orthorhombic Sr₂OBr₂ (space group Ibam, No. 72) by SevenNet-l3i5+D3(BJ) (machine-learned potential) => θD from elastic constants 169.1 K